Computed values

## TaNbC2 (C2/c)
GGA-PBEsol results
density of states within about 0.4 eV of the Fermi level: 0.337 states/eV per atom
energy relative to the C2/m order: 0.067 meV/atom

## B2 nickel monoaluminide, +4.5% shear strain between [110] and [001]
MEAM (force field) results
energy relative to the unstrained cell: 9.317 meV/atom
shear stress: 5.616 GPa

## BaCaTiO4 (I4mm)
r²SCAN results
hole mass (harmonic mean over directions): 1.341 m_e

## MnGeO3 (manganese metagermanate) (R3c), at 10 GPa
r²SCAN results
remark: not the ground state
largest spin moment on one atom: 4.521 μB
observed: MnGeO3 (orthopyroxene (enstatite type), Pbca) at ambient pressure: ordered moment = 4.37 μB (for Mn, 1.1 K, first Mn sublattice, neutron diffraction)

## Ruddlesden-Popper barium orthostannate, -1.5% biaxial strain in the (110) plane
GGA-PBEsol results
strain normal to the (110) plane: 1.156 %

## K2ClBr (R-3m), +1% biaxial strain in the (0001) plane
GGA-PBEsol results
hole mass (harmonic mean over directions): 1.657 m_e
energy relative to the unstrained cell: 0.386 meV/atom
mean in-plane stress, positive in tension: 0.229 GPa

## Cs2Mn3ZrF12 (R-3m)
PBE+U results
lattice constant a: 7.755 Å
lattice constant c: 20.06 Å

## YBi2 (Cmcm)
GGA-PBEsol results
volume: 28.5 Å³/atom

## Nb3MoO8 (Cmmm)
r²SCAN results
density of states within about 0.4 eV of the Fermi level: 0.284 states/eV per atom
spin polarisation near the Fermi level: -32.98 %
largest spin moment on one atom: 1.997 μB

## CdCuZnTe3 (Imm2)
PET-MAD-S 1.6 (machine-learned potential) results
volume: 29.3 Å³/atom

## SnSiGe2 (Cm)
PET-OMAD-S (machine-learned potential) results
volume: 24.6 Å³/atom

## PbCd2SSe2 (P-3m1)
GGA-PBE results
shear modulus (Hill average): 24.51 GPa
Young's modulus (Hill average): 64.52 GPa
elastic constant C11: 88.22 GPa
elastic constant C12: 43.16 GPa
elastic constant C13: 43.20 GPa